Calculated properties

Cd3PAs [Cmme] by PET-OMat-S (machine-learned potential) => shear modulus (Hill average) 15.17 GPa, Young's modulus (Hill average) 41.15 GPa
CoPd [Pm-3m], on the lattice of CoFe by EAM (force field) => shear modulus (Hill average) 73.26 GPa, Young's modulus (Hill average) 205.9 GPa, elastic constant C11 384.6 GPa, elastic constant C12 350.6 GPa, elastic constant C44 171.2 GPa, Poisson's ratio (Hill average) 0.405
CoMgO2 [P3m1] by PET-OMat-S (machine-learned potential) (remark: not the ground state) => shear modulus (Hill average) 36.19 GPa, Young's modulus (Hill average) 98.72 GPa, elastic constant C11 179.7 GPa, elastic constant C12 107.9 GPa, elastic constant C13 92.98 GPa, elastic constant C33 149.2 GPa
CoNi2Pt [R-3m] by PET-OMat-S (machine-learned potential) => shear modulus (Hill average) 97.69 GPa, Young's modulus (Hill average) 253.9 GPa, elastic constant C11 382.9 GPa, elastic constant C12 151.4 GPa, elastic constant C13 119.5 GPa, elastic constant C33 360.2 GPa
CMnNb [I-4m2] by PET-OMat-S (machine-learned potential) => shear modulus (Hill average) 54.44 GPa, Young's modulus (Hill average) 143.6 GPa, elastic constant C11 323.5 GPa, elastic constant C12 111.2 GPa, elastic constant C13 72.76 GPa, elastic constant C33 142.2 GPa
AsGa2P [R3m] by PET-OMat-S+D3(BJ) (machine-learned potential) => shear modulus (Hill average) 43.67 GPa, Young's modulus (Hill average) 109.4 GPa, elastic constant C11 140.4 GPa, elastic constant C12 45.07 GPa, elastic constant C13 35.27 GPa, elastic constant C33 150.7 GPa
O8Si3Sn [C2] by rigid-ion Morse (force field) => shear modulus (Hill average) 21.66 GPa, Young's modulus (Hill average) 37.70 GPa
Al5As2PSb2 [R3m] by PET-OMat-S (machine-learned potential) => shear modulus (Hill average) 33.97 GPa, Young's modulus (Hill average) 85.68 GPa, elastic constant C11 107.0 GPa, elastic constant C12 35.02 GPa, elastic constant C13 32.59 GPa, elastic constant C33 124.0 GPa
zirconium(IV) selenide (ZrSe2) [P-3m1] by DFT-LDA => shear modulus (Hill average) 26.12 GPa, Young's modulus (Hill average) 63.07 GPa, elastic constant C11 117.5 GPa, elastic constant C12 23.64 GPa, elastic constant C13 8.82 GPa, elastic constant C33 44.73 GPa
Ge5Si6Sn [P3m1] by PET-OMat-S (machine-learned potential) => shear modulus (Hill average) 45.46 GPa, Young's modulus (Hill average) 111.5 GPa, elastic constant C11 133.5 GPa, elastic constant C12 36.10 GPa, elastic constant C13 31.38 GPa, elastic constant C33 145.6 GPa
Co3Ge2Mo3Si [P-6] by MACE-MPA-0 (machine-learned potential) => shear modulus (Hill average) 75.14 GPa, Young's modulus (Hill average) 202.5 GPa, elastic constant C11 302.0 GPa, elastic constant C12 162.5 GPa, elastic constant C13 196.9 GPa, elastic constant C33 276.2 GPa
Bi2CaMg2 [P-3m1] by DFT (PBEsol) => shear modulus (Hill average) 24.02 GPa, Young's modulus (Hill average) 59.59 GPa, elastic constant C11 72.64 GPa, elastic constant C12 26.23 GPa, elastic constant C13 21.38 GPa
AgO6Si2Y [P4/mmm], pressurized to 4 GPa by DFT (PBEsol) => shear modulus (Hill average) 143.9 GPa, Young's modulus (Hill average) 365.5 GPa, elastic constant C11 410.1 GPa, elastic constant C12 176.6 GPa, elastic constant C13 207.2 GPa
AlGaIn2Sb4 [I-4] by PET-OMat-S (machine-learned potential) => shear modulus (Hill average) 22.24 GPa, Young's modulus (Hill average) 56.41 GPa, elastic constant C11 60.72 GPa, elastic constant C12 30.83 GPa, elastic constant C13 30.55 GPa, elastic constant C33 59.60 GPa
Al2GaLuO6 [R3] by DFT (PBEsol) => shear modulus (Hill average) 92.65 GPa, Young's modulus (Hill average) 240.4 GPa, elastic constant C11 362.6 GPa, elastic constant C12 174.9 GPa, elastic constant C13 109.5 GPa, elastic constant C33 293.4 GPa
CTa2 [P-3m1], on the lattice of CV2 by PET-MAD-S 1.6 (machine-learned potential) => shear modulus (Hill average) 255.5 GPa, Young's modulus (Hill average) 679.3 GPa, elastic constant C11 1033 GPa, elastic constant C12 443.5 GPa, elastic constant C13 490.6 GPa, elastic constant C33 1051 GPa
Pd2Ni2GeSi [P-6m2] by MACE-MPA-0 (machine-learned potential) => shear modulus (Hill average) 44.43 GPa, Young's modulus (Hill average) 122.5 GPa, elastic constant C11 251.7 GPa, elastic constant C12 176.5 GPa, elastic constant C13 120.7 GPa, elastic constant C33 204.8 GPa
As3Cd6P [R-3m] by PET-OMAD-S (machine-learned potential) => shear modulus (Hill average) 16.08 GPa, Young's modulus (Hill average) 44.24 GPa, elastic constant C11 79.65 GPa, elastic constant C12 49.53 GPa, elastic constant C13 45.61 GPa, elastic constant C33 92.11 GPa
Co2Fe4NiPt [Amm2] by PET-OMat-S (machine-learned potential) => shear modulus (Hill average) 48.14 GPa, Young's modulus (Hill average) 132.6 GPa, Poisson's ratio (Hill average) 0.378, longitudinal speed of sound in a polycrystal 4.898 km/s, transverse speed of sound in a polycrystal 2.170 km/s, elastic Debye temperature 317.8 K
chalcopyrite CuGaTe2 [I-42d] by DFT (PBEsol) => shear modulus (Hill average) 26.83 GPa, Young's modulus (Hill average) 69.45 GPa, elastic constant C11 79.50 GPa, elastic constant C12 45.09 GPa, elastic constant C13 44.57 GPa [expt.: Young's modulus = 60.4 GPa (chalcopyrite, ultrasound)]
O8Ta2TiY [C2] by MACE-MPA-0 (machine-learned potential) => shear modulus (Hill average) 30.04 GPa, Young's modulus (Hill average) 81.00 GPa
Pb2SSe3Zn2 [Pm] by SevenNet-l3i5 (machine-learned potential) => shear modulus (Hill average) 12.91 GPa, Young's modulus (Hill average) 35.07 GPa, Poisson's ratio (Hill average) 0.359, longitudinal speed of sound in a polycrystal 3.079 km/s, transverse speed of sound in a polycrystal 1.445 km/s, elastic Debye temperature 160.8 K
Al3Ga2Ni5 [P4/mmm] by PET-OMat-S (machine-learned potential) => shear modulus (Hill average) 60.54 GPa, Young's modulus (Hill average) 160.6 GPa, elastic constant C11 190.8 GPa, elastic constant C12 136.5 GPa, elastic constant C13 135.9 GPa, elastic constant C33 191.1 GPa
CoPtSi [F-43m] by MACE-MPA-0 (machine-learned potential) => shear modulus (Hill average) 64.76 GPa, Young's modulus (Hill average) 173.6 GPa, elastic constant C11 289.6 GPa, elastic constant C12 127.4 GPa, elastic constant C44 55.69 GPa, Poisson's ratio (Hill average) 0.341